Simulation summary

[HSE06 hybrid DFT] TaZr2Ge6 (No. 21): DOS within ~0.2 eV of E_F = 0.254 states/eV per atom